Calculations on Y6S3Te5Se [No. 8] with r²SCAN+D3(BJ) (remark: doubtful) yield an electron effective mass of 0.61 m₀.
Calculations on InGeTe3 [No. 148] with TM yield an electron effective mass of 0.11 m₀.